Formula & Case & Functional & Minimum Co–C distance between central atom and ligand [Å] & Longest Co–C distance from the central atom to a ligand [Å] & Co–N distance (center to ligand) [Å] & Angle subtended at Co by two C atoms [°] & Minimum bond angle θ(C–Co–N) [°] & max. bond angle C-Co-N [°] \\
\hline
gaseous Co(CO)(NO)(CNMe)⁻ & doublet, anion of: carbonyl(methyl isocyanide)(nitrosyl)cobalt & ωB97X-D3(BJ) & 1.763 & 1.805 & 1.719 & 102 & 127 & 132 \\